Calculated properties

crystal; space group; case; method; remark; result
alpha-quartz SiO2; P3221; Be on Si's site, charge -1, spin 1/2, about C1 symmetry, nucleus: O with 1 Si at 1.61 Å and 1 Be at 1.65 Å, with the most spin; PBEsol on HSE06 geometries; -; "isotropic hyperfine interaction with the oxygen-17 nucleus -21.3 MHz; anisotropic ¹⁷O hyperfine coupling constant b (A∥ = a + 2b) -66.7 MHz; atomic spin population (Voronoi partitioning) 0.435 electrons"
monoclinic hafnium oxide; -; Fe(Hf) defect, charge +2, spin 3, about C1 symmetry, nucleus: O with 1 Fe at 2.21 Å and 2 Hf at 2.22 to 2.26 Å, 2.21 Å from the atom with the most spin; HSE; a lower, rearranged state exists; "isotropic hyperfine interaction with the oxygen-17 nucleus -16.6 MHz; anisotropic ¹⁷O hyperfine coupling constant b (A∥ = a + 2b) -20.0 MHz; ¹⁷O nuclear quadrupole coupling e²Qq/h -14.0 MHz; asymmetry parameter η 0.16; atomic spin population (Voronoi partitioning) 0.956 electrons; N_s↑ − N_s↓ in the atom's PAW sphere 0.019 electrons"